First-principles data

1. HfO2 on (001) silicon, Si atom (bonded to 1 H at 1.49 Å, 1 O at 1.64 Å and 2 Si at 2.32 to 2.33 Å; 0.6 Å into the Si from the interface) in a stack: HSE (remark: one small model of the interface) ground-state Si partial charge from intrinsic atomic orbitals 0.69 e
2. the reaction dmbd* → CH3C(CH)C(CH2)CH3* + H* on Ru/Si-terminated CsCl-type RuSi(110), dmbd: 2,3-dimethylbutadiene: harmonic transition-state theory on rev-vdW-DF2 (remark: this method missed its lab check on barriers) log10(kf/s⁻¹) at 200 °C 1.5, log10(kf/s⁻¹) at 300 °C 3.5, log10(kf/s⁻¹) at 400 °C 4.9, log10 of the backward rate constant in site⁻¹ s⁻¹ at 300 °C and unit coverages 5.9, common logarithm of the reaction probability per molecule striking the surface from the gas at 300 °C -2.5
3. aqueous acid attack by H3O⁺ on cluster-modeled SiO2 (Si(OH)3-OSi(OH)3) with hydrolytic Si-O bond rupture, extra explicit waters: 4, etchant: 1 M, mechanism: associative: ωB97M-V/C-PCM//B3LYP-D4 (remark: this method missed its lab check; in ωB97M-V/SMD it lies below a neighboring minimum, so is no barrier from that side; a structure keeps a stray imaginary mode; probably too high, as the hydronium must stay beside the bond) ΔG(TS3, H transfer) vs. separated reactants at 25 °C 72.2 kJ/mol
4. amorphous In-Zn oxide (In:Zn = 1:5), Zn atom (bonded to 4 O; 2.66 Å from the defect) at interstitial H (charge +1; as a hydroxyl; nearest metals Zn at 2.4 Å, Zn at 2.5 Å, Zn at 2.5 Å, Zn at 2.6 Å and Zn at 2.7 Å): HSE06 on r2SCAN geometries (remark: such values missed their lab check; a learned potential made the glass; includes a lasting rearrangement of the glass) nuclear quadrupole coupling constant C_Q of ⁶⁷Zn 28.5 MHz
5. gas-phase ion-pair formation e⁻ + PhCF3 → C7H5F2⁺ (SMILES F[C](F)c1ccccc1) + F⁻ + e⁻, parent molecule: trifluoromethylbenzene: B2GP-PLYP-D3(BJ)//ωB97X-D3(BJ) (remark: not checked against measurements) thermochemical threshold at 0 K 8.49 eV
6. aqueous-phase reaction between Si(CH3)3(OSiF3) and H3PO4 giving SiF3(OP(O)(OH)2) and Si(OH)(CH3)3, 1 M undissociated species in pure water, implicit solvent only: DLPNO-CCSD(T)/CBS//B3LYP-D4 plus ωB97M-V/SMD solvation (remark: checked against only a few measurements) Gibbs free energy of reaction at 25 °C 35.3 kJ/mol
7. HfO2(-111) (monoclinic, clean surface), surface Hf atom (bonded to 6 O, and to N of the adsorbate; 1.1 Å below the adsorbate-free surface's top heavy atom) beside intact adsorbed aniline, at a coverage of 0.76/nm²: r2SCAN ΔSCF on r2SCAN+rVV10 geometries (remark: its lab check passed, but had no case like this; less sure for a transition metal in a compound) Hf 4f7/2 BE shift from the substrate signal 0.16 eV, initial-state component of the Hf 4f7/2 binding energy shift with respect to the substrate line 0.14 eV, Hf 4f7/2 core-level shift from the substrate line (final-state part only) 0.02 eV
8. zinc-blende ZnSe (F-43m), Si on Se's site: G0W0 from r2SCAN + r2SCAN relaxation energies (remark: a charge may not be stable; an unsure finite-size correction; may be too deep; the host's gap may be too narrow; not converged with the cell's size; not checked against measurements) ε(+4/+2) − Ev 0.32 eV
9. gas-phase ion-pair formation e⁻ + AcOtBu → tBu⁺ + OAc⁻ + e⁻, parent molecule: tert-butyl acetate: r2SCAN-D4//ωB97X-D3(BJ) (remark: not checked against measurements) thermochemical threshold at 0 K 7.08 eV
10. surface decomposition of SiCl2F* to SiCl2* + F* on the Si termination of CoSi2(111): RPBE//rev-vdW-DF2 (remark: not checked against measurements) surface reaction energy ΔE, each adsorbate in its own cell 0.29 eV
11. gas-phase dissociation Al(iBu)Cl2 → AlCl2 + iBu: ωB97M-V//ωB97X-D3(BJ) (remark: not checked against measurements) bond strength (BDE, 0 K) 3.51 eV
12. one H substituting for O in amorphous In-Ga-Zn oxide (In:Ga:Zn = 1:1:4), total charge 0, r(H–Zn)₁ = 1.60 Å, r(H–Zn)₂ = 1.89 Å, r(H···O) = 2.78 Å to the nearest O: r²SCAN (remark: a learned potential made the glass) QTAIM charge of H -0.41 e
13. SiCl2N(CH3)2* → N(CH3)2* + SiCl2* on the Si-terminated ZrSi2(021) surface (c < a < b): rev-vdW-DF2 N-Si bond length in the transition state (breaking bond) 2.77 angstrom, imaginary frequency of the transition state (magnitude, rigid slab) 141 cm⁻¹, net Bader charge of the adsorbate at the transition state -0.93 e, ΔZPE‡ (forward) -0.05 eV
14. gaseous Zr(OtBu), name: (tert-butoxo)zirconium: ωB97M-V//ωB97X-D3(BJ) (remark: not checked against measurements) VIE 5.92 eV, adiabatic IP 5.86 eV, vertical electron affinity 0.18 eV, adiabatic electron affinity (AEA) 0.34 eV, anion vertical detachment energy 0.47 eV
15. Sr2Pb3 (#127), crystal structure from r2SCAN: r2SCAN + SOC mean Fermi velocity vF 5.32 ×10⁵ m/s
16. initially clean Ni(111) after adsorption of 14.4 Cl atoms per nm², removal of one surface atom as NiCl2(g), 0.62 nm² slab cell: rev-vdW-DF2//r2SCAN+rVV10 (remark: not checked against measurements; a rebuilt layer, which a real surface needn't reach; an upper bound; its electronic state is in doubt) E_rem, lowest value among the sites found, any ligands sourced from the surface 1.69 eV
17. added hydrogen atom in amorphous Cu50Zr50, single structural model, most stable position, neighboring zirconium atoms at 2.04, 2.08, 2.11 and 2.11 Å, no zero-point correction: r²SCAN (remark: this method missed its lab check on diffusion barriers; a learned potential made the glass) solution energy per atom at the energetically most favourable site, relative to H2(g) -1.03 eV
18. clean a-InGaZnO4 slab, C atom (bonded to H, O and 2 C) of intact adsorbed AlMe2(OiPr), at a coverage of 0.86/nm²: r2SCAN on r2SCAN+rVV10 geometries (remark: one small patch, and a learned potential made the glass) ground-state Bader charge of C 0.46 e, q_Bader(C) with the core hole (hole charge included) -0.57 e, number of electrons gained by the adsorbate on core-hole formation from Bader analysis, which overestimates the charge transfer 0.14
19. polar o-Hf0.5Zr0.5O2 with 3.12% of the cations replaced by Pb and 1.56% of the O sites left vacant as compensation, 0 GPa, one Zr16Hf15PbO63 quasirandom supercell, spatially uniform +P to −P switching, tetragonal pathway: r2SCAN+rVV10 V‡ per cation site 33.83 Å³, calculated band gap Eg (at the transition state) 3.38 eV
20. O-doped stepped Ru(10-15) (one dopant atom on the Ru site 3.9 Å below the surface), O moves off-site on relaxation: rev-vdW-DF2 vertical position of O above the clean surface's outermost atoms -4.81 angstrom, off-center displacement of O 0.98 angstrom, nearest-neighbor O–Ru distance 1.99 angstrom, AIM atomic charge q_O -0.83 e, Δr_max (host atoms) 0.06 angstrom
21. O atom loss from gaseous MoOCl(OH) to form MoCl(OH): B2GP-PLYP-D3(BJ)//ωB97X-D3(BJ) (remark: not checked against measurements) bond strength (BDE, 0 K) 6.91 eV
22. a-InGaO (In:Ga = 1:2), Ga atom (bonded to 5 O; 3.87 Å from the defect) at an O vacancy (charge 0; the missing O was bonded to 2 In and 1 Ga; nearest metals Ga at 1.6 Å, In at 1.9 Å, In at 2.4 Å, Ga at 3.0 Å and Ga at 3.4 Å): r²SCAN (remark: not checked against measurements; a learned potential made the glass; with the core hole its sign may differ) Ga 1s XPS binding energy shift (initial-state approximation) referenced to the mean of all Ga sites in the defect-free film 0.13 eV, initial-state Ga 1s core-level binding energy shift relative to the same atom in the defect-free structure -0.04 eV
23. a-InZnO (In:Zn = 1:3), O atom (bonded to 1 In and 3 Zn; 3.96 Å from the defect) at an O vacancy (charge 0; the missing O was bonded to 1 In and 3 Zn; nearest metals In at 1.7 Å, Zn at 1.8 Å, Zn at 1.9 Å, Zn at 2.3 Å and Zn at 3.4 Å): LAK on r2SCAN geometries (remark: such values missed their lab check; a learned potential made the glass) C_Q(¹⁷O) 1.43 MHz
24. interstitial chlorine in amorphous indium gallium zinc oxide (In:Ga:Zn = 10:1:1), charge -1, as a chloride ion, with Cl bonded to In at 2.48 Å, In at 2.51 Å: r²SCAN (remark: a learned potential made the glass) maximum harmonic wavenumber ν̃_max of the defect atoms, host held fixed 306 cm⁻¹, net charge on that Cl (Bader partitioning) -0.66 e